Computed values

TiAl6 (space group No. 12) by DFT (PBEsol) -> electron-phonon coupling constant λ 0.672, electrons' mean free path at 300 K 4.320 nm
Ba2PdAuP2 (space group No. 187) by DFT (r2SCAN) -> lowest optical phonon at the zone centre (negative if imaginary) 60.59 cm⁻¹